First-principles data

| Formula | System | Method | Remark | Quadrupole coupling C_Q of ¹⁷O [MHz] | Field-gradient asymmetry η |
|---|---|---|---|---|---|
| InGaZnO4 in the amorphous phase | O atom (bonded to 2 In and 2 Zn; 3.18 Å from the defect) at an O vacancy (charge 0; the missing O was bonded to 1 In, 1 Ga and 2 Zn; nearest metals Ga at 1.5 Å, Zn at 1.7 Å, In at 2.3 Å, Zn at 2.6 Å and Zn at 3.3 Å) | r²SCAN | such values missed their lab check; a learned potential made the glass; the sign means little, as η is near 1 | -2.03 | 0.96 |